First-principles data

When ZrHfGe2O8 (P2) is calculated with PBEsol, the elastic Debye temperature θD is 428.4 K.

When HgCdSTe (R3m) is calculated with PBEsol, the unit-cell parameter a is 4.366 Å and the lattice parameter c is 21.46 Å.

We ran LDA on PtPd3Ge2Si2 (Cm) and found that its V/N is 15.0 A^3/atom.

We ran r2SCAN on the (010) surface plane of NbTa2TiO8 (Imm2) (3.4 Å thick film) (remark: doubtful) and found that its net magnetization is 0.05 Bohr magnetons per atom.

When the point defect Ag_Pd in Al3Pd2 (C2/m) ((11-20)-oriented, in-plane biaxial strain of -1.5%, 1 of 12 sites doped) is calculated with revPBE (remark: doubtful: it includes the strain energy of another functional's geometry), the substitution energy E_sub is 1.84 eV.

We ran RPBE on the (111) surface plane of bcc potassium (10.6 Å thick film) and found that its work function Φ is 2.19 eV. As measured, K (Im-3m) has a work function of 2.2 eV (photoelectric).

When BiSbS3 (C2/m) is calculated with PET-OMat-S+D3(BJ) (machine-learned potential), the formation enthalpy is -0.36 eV/atom.

We ran PBEsol on the (11-20) surface plane of SnTi2 (P63/mmc) (7.0 Å thick film) and found that its E_surf is 1.60 J/m2.

We ran r2SCAN+rVV10 on the point defect Mo_Ta (site 1 of 2) in Ta2LiNaO6 (R3) (1/8 substitution) (remark: doubtful) and found that its total spin magnetic moment of the cell is 1 μB and its largest on-site spin moment is 0.718 μB.

We ran PBEsol on the point defect O_N in δ′-dititanium nitride (1/10 substitution) and found that its unit-cell parameter a is 4.106 Å, its lattice parameter c is 8.754 Å, its average bond length at the dopant site (6 nearest neighbors) is 2.065 Å and its ΔV/V (per-atom volumes) is -0.191 %.

When a sheet of WMo2S6 (Cm) (2 layers) is calculated with PBE+D3(BJ) (remark: doubtful), the ionisation energy is 5.31 eV.

We ran WC on the (10-10) surface plane of hcp aluminum (9.8 Å thick film) and found that its calculated E_gap is 0.00 eV. When bulk Al (Fm-3m) is measured, the band gap is 0 eV (a metal, no gap).

We ran r2SCAN on the (001) surface plane of Nb5CN4 (I4/m) (6.6 Å thick film) and found that its work function Φ is 3.13 eV.

We ran HSE06 on the (11-20) surface plane of SnPbSSe (R3m) (6.3 Å thick film) and found that its calculated E_gap is 0.62 eV.

We ran PBEsol on the (0001) surface plane of C40 tantalum disilicide (10.9 Å thick film) and found that its average DOS within approximately ±0.2 eV of the Fermi level is 0.708 states/eV per atom.

We ran PBE on the (11-20) surface plane of AlGa2AsSb2 (P3m1) (4.3 Å thick film) and found that its E_surf is 0.38 J/m2.

We ran r2SCAN on the (100) surface plane of Pd2CaAs2 (I4/mmm) (4.3 Å thick film) and found that its work function Φ is 4.18 eV.

When the point defect In_Li^{×} in LiInO (P4/mmm) (-1.5% biaxial strain in the (001) plane of the ordered structure, 24-atom supercell) is calculated with SCAN (remark: doubtful: the cell isn't fully relaxed), the average DOS within approximately ±0.4 eV of the Fermi level is 0.145 states/eV per atom.

We ran PET-OMat-S (machine-learned potential) on NiFe3B2 (Fmm2) and found that its formation enthalpy is -0.27 eV/atom.

We ran RPBE on the point defect Fe_Ga in AlGaN2 (Pmc21) (1/8 substitution) (remark: doubtful: it includes the strain energy of another functional's geometry) and found that its substitution energy E_sub is 1.62 eV.

When Al2GaInSb4 (I-42m) is calculated with PET-OMat-S (machine-learned potential), the V/N is 31.6 A^3/atom.

We ran PBE on NbTaLi2O6 (Amm2) and found that its formation enthalpy is -2.55 eV/atom.

We ran MACE-MPA-0 (machine-learned potential) on the (010) surface plane of Sc2GeHfO7 (Cm) (8.8 Å thick film) and found that its E_surf is 1.10 J/m2.

When the (10-10) surface plane of AlTa (R-3m) (6.7 Å thick film) is calculated with EAM (force field), the E_surf is 1.42 J/m2.